Simulation summary

Ge₂Si₁₁C (space group Imm2, No. 44), +2.4% (100) biaxial strain; r2SCAN; maximum distance from C to its first-shell neighbors: 2.173 Å; strain perpendicular to the (100) plane: -1.107 %
C₂H₁₂F₆N₆Ti (space group C2/m, No. 12), -1.2% (001) biaxial strain; r²SCAN+rVV10; E(ε) − E(0): 0.696 meV atom⁻¹; average of the two in-plane principal stresses (tension taken as positive): -0.993 GPa
WMoHfN₃ (space group Imm2, No. 44), pressurized to 7.5 GPa; r2SCAN; maximum distance from N to its first-shell neighbors: 2.113 Å; (V − V_0)/V_0: -2.561 %
Ni₅B₂ (space group Cmmm, No. 65), moments aligned ferromagnetically; SCAN (remark: doubtful: it includes the strain energy of another functional's geometry); formation enthalpy: -0.10 eV/atom